Crystal, Space group, Functional, Result
Pd3Ga, "Cmcm, #63", DFT (PBE), incompressibility 156 GPa
NaCuO, "I4/mmm, #139", r²SCAN+rVV10, density ρ 3.88 g/cm^3; energy relative to competing phases -37 meV per atom; cohesive energy per atom 3.81 eV/atom
CdVF4, "Cmmm, #65", r²SCAN+U, density ρ 4.77 g/cm^3; energy relative to competing phases 38 meV per atom
La2TeI2, R-3m, rev-vdW-DF2, theoretical bandgap energy 0.00 eV
Mn2NiBi2, "P63mc, #186", r2SCAN meta-GGA, theoretical bandgap energy 0.00 eV
KCaGeS3, "Cm, #8", HSE06 hybrid DFT, theoretical lowest direct bandgap 3.54 eV
TlAgPb2F6, P3m1, DFT (PBEsol), density ρ 8.01 g/cm^3
Li3Mn2GeP, "P4mm, #99", r2SCAN meta-GGA, density ρ 3.64 g/cm^3; energy relative to competing phases 10 meV per atom; cohesive energy per atom 3.16 eV/atom